Y₄PdAu₂Zn in R3̄m, No. 166, -2% uniaxial strain along [11-20] by GGA-PBEsol → average volume per atom 21.7 Å³/atom